* Li2FeO2 in C2/m: r2SCAN+U net spin moment 0.00 μB per atom
* orthorhombic ZnSe in Pbam: r2SCAN+rVV10 crystal density 5.29 g/cm^3, energy above the lowest-energy combination of other phases 20 meV atom⁻¹, cohesive energy (E_coh) 3.00 eV atom⁻¹; vs experiment: ZnSe (F-43m): density 5.26 g/cm³ (theoretical density), cohesive energy 2.58 eV per atom (printed per chemical bond, four bonds per atom pair)
* tetragonal V6CN in P4_2nm: DFT (r2SCAN) cell volume per atom 11.6 Å³/atom
* tetragonal Ta4Re3Pd in P4/mmm: DFT (r2SCAN) net spin moment 0.00 μB per atom